First-principles data

Calculations on SbNS2Cl6 (#71) (pressurized to 1 GPa) with r2SCAN+D3(BJ) (remark: without LO-TO splitting) yield a highest phonon wavenumber at q = 0 (without LO–TO splitting) of 1554 1/cm.